LAK on r²SCAN geometries predicts that a Zn atom (bonded to 4 O at 1.92 to 2.15 Å) in low-density non-crystalline InGaZnO4 (mass density 4.75 g/cm³) (quenched, defect-free, sample ID 6) (remark: such values missed their lab check; a learned potential made the glass) has a quadrupole coupling C_Q of ⁶⁷Zn of 27.2 MHz.

HSE06 (relaxed in HSE06) + transition-state theory with r²SCAN prefactors predicts that O vacancy in amorphous In–Ga–Zn–O with a cation ratio In:Ga:Zn of 4:1:1 (averaged across sites) (remark: a learned potential made the glass; not checked against measurements) has a log10 of the lowest-barrier hop's rate per second (charge +2, the vacancy moves, at 100 °C) of 5.2, a log10 of the lowest-barrier hop's rate per second (charge +2, the vacancy moves, at 250 °C) of 7.5 and a log10 of the lowest-barrier hop's rate per second (charge +2, the vacancy moves, at 400 °C) of 8.7.

HSE06 on r²SCAN geometries predicts that B_Ga at the inversion domain boundary with the IDB* structure on the (10-10) plane in gallium nitride (space group #186) (in the q = 0 charge state) (remark: not checked against measurements) has a segregation energy (on the site nearest the fault plane, negative if bound) of -0.196 eV.

r2SCAN meta-GGA predicts that lithium tantalate (space group #161) (LiNbO3 structure, sheared on the (0001) plane in the [1-100] direction, all other stresses zero) has a strain energy (at 1.4% shear strain) of 0.6 meV/atom, a strain energy (at 3.5% shear strain) of 3.8 meV/atom, a strain energy (at 7% shear strain) of 14.4 meV/atom, a strain energy (at 10.5% shear strain) of 30.1 meV/atom, a strain energy (at 12.2% shear strain) of 39.2 meV/atom and a strain energy (at 14% shear strain) of 48.7 meV/atom.

r²SCAN-D4//ωB97X-D3(BJ) predicts that electron-attachment-induced NH2 loss from gas-phase InCl(NH2)2 giving InCl(NH2)⁻ (remark: not checked against measurements) has a thermochemical threshold energy at 0 K of 0.28 eV.

r2SCAN meta-GGA gives the O_C defect in carbon (space group #227) (q = -1, spin S = 1/2) (remark: rough, as its spin state depends on the k-points) a distance from O to C (the 2 nearest C) of 1.40 Å, a stretching force constant between O and C (the 2 nearest C) of 16.5 eV/Å², a distance from O to C (the 3rd nearest C) of 2.02 Å, a stretching force constant between O and C (the 3rd nearest C) of 5.9 eV/Å², a distance from O to C (the 4th nearest C) of 2.12 Å and a stretching force constant between O and C (the 4th nearest C) of 8.6 eV/Å².

r²SCAN+rVV10 predicts that the band of the wag of NH2 bonded to Si (mixed with the motion of the slab's own bonds; one mode per cell) at the reacting site after the step NH3(g) → NH2* + H* (at two bonded surface atoms (bare Si and bare Si)) on otherwise H-covered Si(110) (1.3 nm² cell) (remark: not checked against measurements; this method's intensities are noisy on Si and Ge, and weak ones by twofold or more; the product may have lower forms) has an infrared intensity (per cell, field normal to the surface) of 67 km/mol.

r²SCAN ΔSCF gives interstitial O next to interstitial O in monoclinic ZrO2 (space group P21/c) (charge -2, atom: Zr with 9 O at 2.08 to 2.74 Å, 2.1 Å from the defect) (remark: such values missed their lab check, which had only other elements) a core-level Zr 3d binding-energy shift (relative to the perfect crystal) of -0.58 eV, an initial-state part of the Zr 3d shift (relative to the perfect crystal) of -0.49 eV and a final-state (screening) part of the Zr 3d shift (relative to the perfect crystal) of -0.09 eV.

CCSD(T)//ωB97X-D3(BJ) predicts that the gas-phase dissociative electron attachment e⁻ + Zn(tBu) → Zn + tBu⁻ (remark: not checked against measurements) has a thermochemical threshold energy at 0 K of 0.45 eV.

rev-vdW-DF2 gives Al(acac) adsorbed on Al-terminated θ-CuAl2(001) precovered with 10.9 O per nm² (1.46 nm² cell, acac: acetylacetonate) (remark: this method missed its lab check on clean surfaces; the surface itself rearranges; the layer rearranges into a lower form than its reference; may include a further rebuilding of the surface) a formation energy (against Al(s), CH4(g), H2O(g) and H2(g)) of 2.28 eV and a change in adsorption energy from the clean surface (positive if weaker) of -0.72 eV.

r²SCAN on r²SCAN+rVV10 geometries predicts that an F atom (bonded to C, and to W of the surface) of intact adsorbed hexafluoroacetylacetone (enol) on bare W(110) (coverage 0.88 per nm²) has a Bader charge of F (ground state) of -0.68 e, a Bader charge of F (with the core hole, counting its charge) of 0.00 e and an adsorbate's gain of Bader electrons with the core hole (which overstates the charge transfer) of 0.43.

r²SCAN+rVV10//rev-vdW-DF2 gives the elementary step NO* → N* + O* on N/Ti-terminated TiN(100) (remark: the same calculation in rev-vdW-DF2 missed its lab check) an activation barrier from the adsorbed reactant of 0.98 eV.